First-principles data

crystal, system, method, remark, result
"aqueous conversion of [Pb(C2H3N3)(H2O)5]²⁺ (distorted pentagonal pyramidal, singlet, ligand bound by 1 ring N, protonated at ring N) to [Pb(C2H3N3)(H2O)3]²⁺ (seesaw, singlet, ligand bound by 1 ring N, protonated at ring N)", "balanced by liquid water; ligand, in any protonation state: 1,2,4-triazole", ωB97M-V/SMD//B3LYP-D4 with no outer waters, not checked against measurements, ΔG° at 25 °C -6.7 kJ mol⁻¹
AsGaIn≡As• near Al2O3 on As-terminated In0.5Ga0.5As(001), "1.4 Å into the In0.5Ga0.5As from interface 2, the lower As-terminated (001) face of In0.5Ga0.5As against Al2O3, total charge 0, reaction: As• + H2 → As-H + H", HISS, "one path at one site in one model; the dangling bond's spin starts on another atom; the released atom ends up bonded, not free; the end is hardly a minimum; not checked against measurements", energy of the final state with respect to the neutral dangling bond plus free H2 0.33 eV
(101)-oriented α-cristobalite SiO2 with a single-silanol surface concentration of 4.9 × 10¹⁴ cm⁻², "surface O atom (bonded to Si, and to Ga of the adsorbate; 0.3 Å below the adsorbate-free surface's top heavy atom) beside the adsorbed product of the step Ga-O-H* + Hf(NMe2)4 → Ga-O-Hf(NMe2)3* + HNMe2 (earlier: GaMe3 binds at O-H and loses Me as CH4, then H2O replaces the grafted group's Me with OH, releasing CH4 (twice)), surface concentration Γ = 0.61 nm⁻²", HSE06 ΔSCF on r²SCAN+rVV10 geometries, "its lab check passed, but had no case like this; the product may have lower forms", "O 1s core-level binding energy (CLBE, from the surface's pre-adsorption vacuum level, aligned to one measured peak) 536.86 eV; O 1s BE shift from the substrate signal -1.09 eV"
gaseous AsMe2(NCO), name: (isocyanato)dimethylarsine, CCSD(T)//ωB97X-D3(BJ), not checked against measurements, first vertical ionization energy 9.24 eV; adiabatic ionization energy (AIE) 8.67 eV; AEA (anion consists of loosely bound fragments) 0.42 eV; VDE of the anionic complex of weakly interacting fragments 2.93 eV